CuZn8 in I4/mmm, no. 139 by r2SCAN => density of states at the Fermi level 0.29 per eV per atom
Sn3Sb2As in I4/mmm, no. 139 by r2SCAN+rVV10 => density of states at the Fermi level 0.36 per eV per atom
Tb8Rh5C12 in C2/m, no. 12 by r2SCAN => density of states at the Fermi level 0.21 per eV per atom
Sc2ZnAl in Fm-3m, no. 225 by r2SCAN => density of states at the Fermi level 0.60 per eV per atom
Pd8SbTe2 in C2/m, no. 12 by r2SCAN => density of states at the Fermi level 0.42 per eV per atom
Sr3AuN in Pm-3m by r2SCAN+rVV10 => density of states at the Fermi level 0.49 per eV per atom
Mg4ZnIn7 in P-3m1 by r2SCAN => density of states at the Fermi level 0.34 per eV per atom
CuAgGa2 in R3m, no. 160 by r2SCAN => density of states at the Fermi level 0.30 per eV per atom
Ca3Au7Sn4 in Imm2 by r2SCAN => density of states at the Fermi level 0.36 per eV per atom
TiFeIr2 in P4/mmm, no. 123 by r2SCAN => density of states at the Fermi level 0.69 per eV per atom
ScTi2Pd2In3 in Amm2 by r2SCAN => density of states at the Fermi level 0.64 per eV per atom
La2Au4Ga3Ge in P-4m2, no. 115 by r2SCAN => density of states at the Fermi level 0.46 per eV per atom